Computed values

| crystal | system | theory | remark | result |
|---|---|---|---|---|
| GaN with dual cation substitution by Be (8.33%) and Hf (8.33%) in the layered-hexagonal (h-BN-type) phase, layers held planar | fully relaxed, single Ga₄₀Be₄Hf₄N₄₈ SQS | r2SCAN+rVV10 | not checked against measurements | ΔE vs. wurtzite (B4) 365.7 meV per formula unit |
| clean β-Ga₂O₃(010) slab | ordered monolayer of the alcohol C8H18O (R-OH → RO* + H*, R = octyl, H* on a surface anion), molecular coverage 2.91 nm⁻², 2 per periodic cell | BEEF-vdW on rev-vdW-DF2 geometries | not checked against measurements; the uncoated surface has a lower, rebuilt form; includes a rearrangement of the surface | ΔE_rxn per molecule (vs uncoated surface + gas, negative if favourable) -2.18 eV |